* gas-phase reaction AlH2Me → AlH2 + Me: a collision-limit estimate on PBE0-D3(BJ) (remark: not checked against measurements) log10 of an upper bound on the high-pressure rate constant in s⁻¹ (200 °C) -19.2, log10 of an upper bound on the high-pressure rate constant in s⁻¹ (300 °C) -12.9, log10 of an upper bound on the high-pressure rate constant in s⁻¹ (400 °C) -8.4